Computed values

## chlorinated m-HfO2(-111) (2.3 terminal Cl/nm², 6.9 bridging Cl/nm²), reaction Cl* + Hf(OtBu)4 → OtBu* + HfCl(OtBu)3 (Hf(OtBu)4 = tetrakis(tert-butoxo)hafnium), lateral cell area 1.31 nm², under 10 Pa of gas
transition-state theory on ωB97M-V//r2SCAN+rVV10 results
remark: r2SCAN+rVV10 missed its lab check on sticking probabilities; a higher saddle may lie on the way; crowded by its periodic images; includes the strain of a crowded layer
log10 of the net rate per site in s⁻¹ at 150 °C, ignoring competing reactions: -20.6
log10 of the net rate per site in s⁻¹ at 250 °C, ignoring competing reactions: -17.9
log10 of the net rate per site in s⁻¹ at 350 °C, ignoring competing reactions: -16.1
log10 of the net rate per site in s⁻¹ at 450 °C, ignoring competing reactions: -14.8